Calculated properties

Formula, Space group, Theory, Result
As3H6O11Tl, C2/m, DFT (r2SCAN), volume 11.9 Å³ per atom
LuCoH3, Cmcm, r²SCAN shifted to the HSE06 gap, refractive index n along [100] at λ = 589 nm 6.26; index of refraction for b-polarized light (589 nm) 4.48; c-axis refractive index at 589 nm 4.23
orthorhombic GeMnNi, Pnma, DFT (r2SCAN), elastic stiffness C44 53.2 GPa; elastic stiffness C55 57.1 GPa; elastic stiffness C66 69.3 GPa
AuS2Te3Y6, C2/m, r²SCAN+rVV10, NN Y–S separation 2.82 Å; NN Y–Au separation 2.84 Å; NN Y–Te separation 3.08 Å
C14H10N2Se, C2/c, r²SCAN+rVV10, Vzz at the N nucleus -9.12 ×10²¹ V/m²; N quadrupolar asymmetry parameter ηQ 0.38; unsigned quadrupole coupling constant (QCC) of N 4.51 MHz; highest zero-field quadrupole resonance frequency of the N nuclei 3.81 MHz; Vzz at the Se nucleus 28.0 ×10²¹ V/m²; Se quadrupolar asymmetry parameter ηQ 0.89
Ca2In5Bi5, C2/m, r²SCAN+rVV10, "abs. cross section per particle volume (small sphere in water, 400–700 nm) 12 μm²/μm³; abs. cross section per particle volume (small sphere in water, 700–1350 nm) 3.4 μm²/μm³"
BiNi2SbSr, P21/m, DFT (r2SCAN), bandwidth of hyperbolic dispersion 0.00 eV; mean imaginary dielectric constant ε₂ due to interband transitions at wavelengths of 800 to 2500 nm 30
YPd2Ga2, I4/mmm, DFT (r2SCAN), Ga 4p orbital occupancy per atom 2.2; Ga 4p-band center vs. EF (occupied states) -3.39 eV
La8Ni2Rh, C2/m, DFT (r2SCAN), plasma frequency ωp 2.22 eV; r.m.s. Fermi speed 2.63 ×10⁵ m/s; bulk resistivity × electron mean free path 28.0 ×10⁻¹⁶ Ω m²; smallest principal plasma frequency 1.94 eV; plasma frequency along the direction where it is highest 2.44 eV; ρ0λ along the best axis 24.0 ×10⁻¹⁶ Ω m²
CrMgO6Si2, C2/c, r²SCAN+U shifted to the HSE06 gap, "n (λ = 589 nm, E at 25° to a) 1.67; index of refraction for b-polarized light (589 nm) 1.67; n at 589 nm along the indicatrix axis 46° from the crystallographic c axis 1.72"
Ba6InMg5, Immm, DFT (r2SCAN), mean net atomic charge of Ba from Bader analysis 0.94 e; mean net atomic charge of Mg from Bader analysis -0.82 e; mean net atomic charge of In from Bader analysis -1.56 e
Cd2PbRb4Sn, Amm2, DFT (r2SCAN), Rb 4p orbital occupancy per atom 6.0; mean energy of the filled rubidium 4p states measured from the valence band edge -12.70 eV; Cd 4d orbital occupancy per atom 10; mean energy of the filled cadmium 4d states measured from the valence band edge -8.90 eV; Pb 6s orbital occupancy per atom 1.8; mean energy of the filled lead 6s states measured from the valence band edge -7.99 eV
Se3Y, C2, r²SCAN+rVV10, mean net atomic charge of Y from Bader analysis 1.95 e; mean net atomic charge of Se from Bader analysis -0.65 e
LaNbO6Ti, Pna21, DFT (r2SCAN), Nb 4d orbital occupancy per atom 2.5; mean energy of the filled niobium 4d states measured from the valence band edge -3.37 eV; O 2p orbital occupancy per atom 4.8; mean energy of the filled oxygen 2p states measured from the valence band edge -1.94 eV
ZrPt6Zn5, Cmmm, DFT (r2SCAN), Re εr at 633 nm wavelength 1.8; ε2 at 633 nm 23
Cl6CsInMn, P312, hybrid DFT (HSE06), calculated band gap 4.17 eV